Simulation summary

Within hybrid DFT (HSE06), FeCuN in P4/nmm (at 4 GPa) is found to have a DOS within ~0.2 eV of E_F of 0.262 states/eV per atom, an electron spin polarization in an energy window around E_F of -21.55 % and a highest spin magnetic moment among all atomic sites of 3.740 μ_B.
Within AM05, InLa7 in Fm-3m, No. 225 (+4.5% uniaxial strain along [110], other dimensions held) is found to have a DOS within ~0.2 eV of E_F of 1.350 states/eV per atom, an E(ε) − E(0) of 13.49 meV per atom and a uniaxial stress (tension positive) of 2.548 GPa.